With r2SCAN meta-GGA, we obtain for Sc₂HfN (scandium hafnium nitride) (space group Immm) ((001) plane strained biaxially by +2.4%, remaining dimensions unchanged) a lowest optical phonon at the zone centre (negative if imaginary) of 148.0 cm⁻¹.
Calculations on MgNi2Ga (space group P4/mmm) (on the lattice of MgPt2Ga) with PET-OMat-S (machine-learned potential) yield a lowest optical phonon at the zone centre (negative if imaginary) of 59.40 cm⁻¹.
With DFT (PBEsol), we obtain for Mg5ZrPd3Zn3 (space group Imm2) a lowest optical phonon at the zone centre (negative if imaginary) of 22.85 cm⁻¹.
With DFT (PBEsol), we obtain for the V-Rh-Pd compound VRh₂Pd (space group P4/mmm) a lowest optical phonon at the zone centre (negative if imaginary) of 72.88 cm⁻¹, a resistivity from phonons at 300 K (in the basal plane) of 22.95 μΩ cm, a resistivity from phonons at 300 K (along c) of 25.21 μΩ cm, an electron-phonon coupling constant λ of 0.456 and an electrons' mean free path at 300 K of 4.418 nm.